DFT results

At the DFT-LDA level, GeSi$_9$ in R3m (+1.5% biaxial strain parallel to (0001)) shows an a of 3.899 Å, a lattice constant c of 46.69 Å, a crystal density of 2.637 g/cm3, an avg. NN distance r$_{NN}$ of 2.352 Å, a shortest Si–neighbor distance in the first coordination shell of 2.340 Å and a longest Si–neighbour distance in the first coordination sphere of 2.389 Å. According to rVV10, AlInAs$_2$ in P-3m1 has a D(E) averaged from about 0.2 eV below to about 0.2 eV above E$_F$ of 0.454 states/eV per atom.